Simulation summary

InMe3 adsorbed on Si(100)-(2×1), with one H on each dimer atom, intact molecule, surface coverage 0.85 nm^-2 | CCSD(T)-corrected RPA+rSE//r2SCAN+rVV10 (remark: not checked against measurements; at best metastable, as a reacted form is lower in r2SCAN+rVV10) | energy of adsorption, negative when adsorption is favorable -0.49 eV
pyrrole adsorbed on amorphous Al2O3 with 7.2 OH per nm², intact molecule, surface coverage 0.90 nm^-2 | ωB97M-V//r2SCAN+rVV10 (remark: not checked against measurements; one small patch, and a learned potential made the glass; the surface is metastable, as it has a lower form; a bond of the surface opens) | energy of adsorption, negative when adsorption is favorable -1.00 eV
MoOCl adsorbed on Si-terminated Mo3Si(110) | RPBE//rev-vdW-DF2 (remark: the same calculation in rev-vdW-DF2 missed its lab check) | E_ad (negative = bound) -3.94 eV | formation energy referenced to solid Mo and gas-phase HCl, H2O and H2 -1.19 eV
F2 on substrate-free monolayer h-BN, intact molecule, surface coverage 0.74 nm^-2 | ωB97M-V//r2SCAN+rVV10 (remark: not checked against measurements; at best metastable, as a reacted form is lower in r2SCAN+rVV10) | energy of adsorption, negative when adsorption is favorable 0.17 eV
AlCl3 adsorbate on a substrate-free WSe2 monolayer, intact molecule, surface coverage 0.66 nm^-2 | HSE06-D3//r2SCAN+rVV10 (remark: not checked against measurements; counts from the monomer, though the vapour can be largely dimers) | energy of adsorption, negative when adsorption is favorable -1.15 eV
CN adsorbed on α-cristobalite SiO2(101) with 4.9 × 10¹⁴ single silanols per cm², intact molecule, surface coverage 0.61 nm^-2 | r2SCAN+rVV10 (remark: this method missed its lab check; at best metastable, as a reacted form is lower in r2SCAN+rVV10) | energy of adsorption, negative when adsorption is favorable -0.61 eV
clean InP(110) with adsorbed C2H4, intact molecule, surface coverage 0.68 nm^-2 | rev-vdW-DF2//r2SCAN+rVV10 (remark: the same calculation in r2SCAN+rVV10 missed its lab check) | energy of adsorption, negative when adsorption is favorable -0.48 eV
atomic O adsorbed on bare α-MoO3(010), coverage 0.77 per nm² | r2SCAN+rVV10 (remark: not checked against measurements) | energy of adsorption, negative when adsorption is favorable -2.08 eV | adsorption energy E_ads, with ½ E(O2) as the adsorbate reference 0.75 eV
clean GaAs(110) with adsorbed WF6, intact molecule, surface coverage 0.74 nm^-2 | ωB97M-V//r2SCAN+rVV10 (remark: the same calculation in r2SCAN+rVV10 missed its lab check) | energy of adsorption, negative when adsorption is favorable -0.55 eV
AlHMe2 adsorbed on β-Si3N4(0001) with 6.0 NH2 and 6.0 NH per nm², intact molecule, surface coverage 0.67 nm^-2 | ωB97M-V//r2SCAN+rVV10 (remark: not checked against measurements; counts from the monomer, though the vapour can be largely dimers) | energy of adsorption, negative when adsorption is favorable -1.60 eV
hydroxylated monoclinic HfO2(-111) (2.3 terminal OH and 2.3 bridging OH per nm²) with adsorbed PH3, intact molecule, surface coverage 0.76 nm^-2 | ωB97M-V//r2SCAN+rVV10 (remark: not checked against measurements) | energy of adsorption, negative when adsorption is favorable -0.80 eV
HNMe2 adsorbed on W(110), with half a layer of O in threefold hollows (2×1), intact molecule, surface coverage 0.88 nm^-2 | vdW-DF2 (remark: not checked against measurements) | energy of adsorption, negative when adsorption is favorable -1.01 eV